{"formula": "germanium disulfide", "sg": "I-42d", "case": "carriers: electrons", "xc": "full matrix elements in PBEsol, on HSE06's bands", "mobility of electrons from a full-matrix-element calculation [cm²/(V s)]": 14}